Computed values

At the PBE+D3(BJ) level, In4TeSeS2 (R3m) (+3.38% shear strain between [1-100] and [0001]) shows an energy relative to the unstrained cell of 1.039 meV/atom and a shear stress of 0.323 GPa.